B2PN, sheet, +0.8% uniaxial strain along a shortest lattice vector
functional: DFT (PBE)
electron affinity: 3.2 eV

Ni (Fm-3m)
functional: DFT (PBE)
magnetization M: 0.6 μB per atom
measured: saturation moment per atom 0.604 μB (extrapolated to 0 K)

LaNdBr4, freestanding sheet, +3% equibiaxial in-plane strain
functional: RPBE
magnetization M: 0.7 μB per atom

Ni4Fe3Mn (I4/mmm)
functional: PET-OMat-S (machine-learned potential)
E_f: 0.0 eV atom⁻¹

Cu5Ni (C2/m)
functional: TPSS
D(E) averaged from about 0.2 eV below to about 0.2 eV above E_F: 0.411 states/eV per atom

FeLi2O2 (Immm)
functional: DFT (PBEsol)
bulk modulus B_0: 100 GPa

ScLaBr4Cl2 (Pm), +1.5% uniaxial strain parallel to [001]
functional: PET-OMat-S+D3(BJ) (machine-learned potential)
atomic volume: 29 Å³ per atom

SnPdCuAg (Pm)
functional: r2SCAN meta-GGA
minimum distance from Cu to its nearest neighbors: 2.735 Å
longest Cu–neighbour distance in the first coordination sphere: 3.037 Å